* CoCu6Al [R-3m], (11-20) surface, 6.0 Å film: DFT-HSE06 work function 4.63 eV